{"compound": "La4PSe3", "space_group": "Pm-3m", "method": "PET-OMAD-S (machine-learned potential)", "shear modulus (VRH average) [GPa]": 21.52, "Hill-averaged Young's modulus [GPa]": 58.96, "highest Γ-point phonon frequency of the simulation cell [cm-1]": 182.4, "E_mix (ref. LaSe and LaP, both Fm-3m) [meV/atom]": -49.65, "Poisson's ratio (Voigt–Reuss–Hill average)": 0.370, "polycrystalline P-wave velocity [km s⁻¹]": 4.069}
{"compound": "SrAs", "space_group": "P-62m", "method": "DFT-PBEsol", "shear modulus (VRH average) [GPa]": 25.49, "Hill-averaged Young's modulus [GPa]": 64.01, "single-crystal elastic constant C11 [GPa]": 77.09, "single-crystal elastic constant C12 [GPa]": 32.64, "single-crystal elastic constant C13 [GPa]": 26.02, "single-crystal elastic constant C33 [GPa]": 70.49}
{"compound": "RhIrAl2", "space_group": "P4/mmm", "method": "PET-OMAD-S (machine-learned potential)", "shear modulus (VRH average) [GPa]": 107.1, "Hill-averaged Young's modulus [GPa]": 274.3, "single-crystal elastic constant C11 [GPa]": 328.8, "single-crystal elastic constant C12 [GPa]": 148.5, "single-crystal elastic constant C13 [GPa]": 150.2, "single-crystal elastic constant C33 [GPa]": 320.4}
{"compound": "ScAg2Al", "space_group": "Fm-3m", "method": "PET-OMAD-S (machine-learned potential)", "shear modulus (VRH average) [GPa]": 29.19, "Hill-averaged Young's modulus [GPa]": 79.60, "single-crystal elastic constant C11 [GPa]": 112.9, "single-crystal elastic constant C12 [GPa]": 89.22, "single-crystal elastic constant C44 [GPa]": 52.50, "Poisson's ratio (Voigt–Reuss–Hill average)": 0.363}